r2SCAN molecular dynamics predicts that the recoil ejection of CuBr from the surface of clean Cu(111) surface after addition of 4.6 Br/nm² (kick along the outward normal to the group CuBr as a whole with ligands that it shared with its neighbours, which has 9 Cu-Cu and 2 Br-Cu bonds to the surface and whose Cu lies 2.02 Å below the highest atom, 0.66 nm² cell at 0 K, one trajectory after a recoil of 5.127 eV) has a kinetic energy of the CuBr along the normal (at 22.05 fs) of 4.48 eV, a kinetic energy of the CuBr along the normal (at 43.8 fs) of 3.67 eV, a kinetic energy of the CuBr along the normal (at 66.62 fs) of 2.85 eV, a kinetic energy of the CuBr along the normal (at 93.24 fs) of 2.05 eV, a kinetic energy of the CuBr along the normal (at 128.9 fs) of 1.27 eV and a kinetic energy of the CuBr along the normal (at 168.9 fs) of 0.70 eV.